{"formula": "MoHf2Se3Te3", "sg": "P3m1, No. 156", "xc": "r2SCAN+rVV10", "crystal density [g/cc]": 7.596, "mean NN distance [Å]": 2.717, "cell length a [Å]": 3.725, "c lattice constant [Å]": 19.52, "average nearest-neighbor distance at the 6-coordinate Mo site [Å]": 2.684}